Computed values

amorphous SiO2 surface bearing 4.1 OH groups per nm², reaction O-H* + HfCl4 → O-HfCl3* + HCl at a full inhibitor layer of octylphosphonic acid (bound by OctPO3H2 + OH* → PC8H18O3* + H2O; 4.1 per nm²), less one molecule per cell,, 1.45 nm² cell | HSE06-D3(BJ)//r2SCAN+rVV10 (remark: not checked against measurements; one patch of a glass that a learned potential made; the reference layer relaxed to a lower form; the slab has a lower form) | reaction energy with the products still adsorbed, referenced to the separated reactants -1.25 eV | reaction energy to the fully separated products, referenced to the separated reactants -1.22 eV
amorphous HfO2 with 6.7 OH per nm², reaction O-H* + HfCpCl3 → O-Hf(C5H5)Cl2* + HCl (HfCpCl3 = trichloro(cyclopentadienyl)hafnium) at a full inhibitor layer of acetylacetone (enol) (bound by Hacac + OH* → C5H7O2* + H2O; 3.3 per nm²), less one molecule per cell,, 1.19 nm² cell, gas at 10 Pa | transition-state theory on r2SCAN+rVV10 (remark: not checked against measurements; from a constrained structure, not a true saddle; one patch of a glass that a learned potential made; the inhibitors move aside, over an unknown barrier; the true top may be higher; with estimated vibrations) | Arrhenius activation energy of the reaction from the adsorbed state at 250 °C 0.72 eV | log10 of the prefactor of the reaction from the adsorbed state in s⁻¹ at 250 °C 11.1 | log k (base 10, k in s⁻¹) for the surface reaction from the adsorbed state at 250 °C 4.1 | log10 of the reactive sticking probability at 250 °C -9.9
clean TiN(100), reaction [C6H6N]* + TiBr4 → Br* + [C6H6N]TiBr3 at a full inhibitor layer of aniline (bound by aniline → C6H6N* + ½ H2; 4.5 per nm²), 1.78 nm² cell, gas at 10 Pa | transition-state theory on r2SCAN+rVV10 (remark: not checked against measurements; other bonds change too; with estimated vibrations) | log10 of the reverse rate constant in s⁻¹ at 400 °C 4.3
W(110)-(2×1)-O (0.5 ML, threefold hollow sites), reaction MoCl5 → MoCl4* + Cl* at a full inhibitor layer of (dimethylamino)trimethylsilane (bound by SiMe3(NMe2) → SiC3H9* + C2H6N*; 1.2 per nm²), 1.70 nm² cell | r2SCAN+rVV10 | reacting Mo–Cl bond distance at the saddle point 3.21 Å | reacting Cl–W bond distance at the saddle point 3.67 Å | reacting Mo–O bond distance at the saddle point 2.22 Å